With PET-OMat-S (machine-learned potential), we obtain for orthorhombic PtS4Sn in Pma2 a mean atomic volume of 22.8 Å³ per atom. Calculations on LaPtGeN in P4/nmm with DFT-PBEsol yield a ΔH_f of -1.01 eV/atom. Calculations on hexagonal AuC2Hf4Hg in P-6m2 with TPSS yield a near-Fermi-level density of states (DOS, window half-width ≈ 0.2 eV) of 0.518 states/eV per atom. With vdW-DF2, we obtain for monoclinic ordered Hf0.25Ti0.75Se2 in C2/m (at 2 GPa) a near-Fermi-level density of states (DOS, window half-width ≈ 0.4 eV) of 0.293 states/eV per atom. Calculations on rhombohedral BrHN2Sr4 in R-3m with SevenNet-l3i5 (machine-learned potential) yield a softest optical mode frequency at q = 0 (negative if unstable) of 38.75 cm^-1. With evGW0@r²SCAN, we obtain for trigonal AsB4P3 in P3m1 (+3.6% shear strain between [11-20] and [1-100]) a calculated minimum direct energy gap of 2.968 eV. Calculations on cubic IrN (iridium mononitride) in F-43m with optB88-vdW yield a calculated VBM–CBM gap of 0.00 eV. Calculations on rhombohedral CsPrS2 in R-3m with DFT-HSE06 yield a calculated VBM–CBM gap of 0.00 eV. With DFT-HSE06, we obtain for hexagonal Co4NiRh in P-6m2 a ΔH_f of -0.16 eV/atom. With DFT-HSE06, we obtain for monoclinic CrMoSb4 in Cm (+2.4% biaxial strain in the (001) plane, other dimensions held) a net spin moment of 0.00 μB per atom. With DFT-PBEsol, we obtain for monoclinic ordered LaTa0.5Nb0.5O4 in P2 (+2.25% shear strain between [100] and [010]) an effective mass of electrons of 2.32 m₀. Calculations on orthorhombic CuNi2Sn in Amm2 with SevenNet-0 (machine-learned potential) yield a bulk elastic modulus of 152 GPa. Calculations on orthorhombic MgN5Zr4 in Immm with PET-MAD-S 1.6 (machine-learned potential) yield a Hill shear modulus of 146.3 GPa, an aggregate Young's modulus Y (VRH) of 358.0 GPa, a Poisson's ratio ν_H in the Hill approximation of 0.223, a speed of sound (longitudinal, polycrystalline) of 7.973 km/s, a v_t (polycrystal) of 4.759 km/s and a Debye temperature Θ_D from the average sound velocity of 688.8 K. Calculations on GaAl6Sb4As3 in R3m with PET-MAD-S 1.6 (machine-learned potential) (remark: without LO-TO splitting) yield a top zone-centre optical mode of 369 cm^-1. Calculations on rhombohedral O12OsY6 in R-3 with DFT-PBEsol yield a mean atomic volume of 13.2 Å³ per atom. Calculations on V3Co in Pm-3n (+2% uniaxial strain along [110]) with HSE03 yield a mean atomic volume of 12.2 Å³ per atom. With DFT-HSE06, we obtain for TmNiGe in P63/mmc (remark: doubtful) a mean atomic volume of 17.5 Å³ per atom. Calculations on orthorhombic AlCuTe4Zn2 in Ama2 with SevenNet-0 (machine-learned potential) yield a ΔH_f of -0.43 eV/atom. With DFT-PBEsol, we obtain for trigonal ordered In0.5Al0.5N in P3m1 a mean atomic volume of 12.9 Å³ per atom. With DFT-PBEsol, we obtain for hexagonal PdSe2Ti6 in P-62m a bulk elastic modulus of 146 GPa. With PET-OMat-S (machine-learned potential), we obtain for tetragonal CuOs4V5 in P4/mmm a Hill shear modulus of 93.50 GPa, an aggregate Young's modulus Y (VRH) of 248.4 GPa, a stiffness matrix element C11 of 339.9 GPa, a stiffness matrix element C12 of 196.4 GPa, a stiffness matrix element C13 of 204.8 GPa and a stiffness matrix element C33 of 288.3 GPa. Calculations on tetragonal ZnTiO3 (zinc metatitanate) in I4/mcm with GLLB-SC yield an effective mass of electrons of 0.36 m₀. Calculations on tetragonal BePb2STe2 in I4/mmm with DFT-r2SCAN yield a ρ of 6.388 g/cm^3, an average nearest-neighbor distance ⟨d_NN⟩ of 2.465 Å, a lattice constant a of 4.607 Å, a c-axis lattice parameter of 17.41 Å and an average of the 6 shortest interatomic distances from the Be site of 2.954 Å. Calculations on orthorhombic ordered Ga0.5Al0.5As0.5Sb0.5 in Pmc21 with PET-OMat-S (machine-learned potential) yield a Debye temperature Θ_D from the average sound velocity of 292.9 K.